Simulation summary

* cubic yttrium dodecaboride (#225), (111)-oriented surface: DFT-r2SCAN surface formation energy 3.05 J m⁻²
* tetragonal Pt5AgSi (#123), (112)-oriented surface: DFT-r2SCAN E_vac − EF 5.33 eV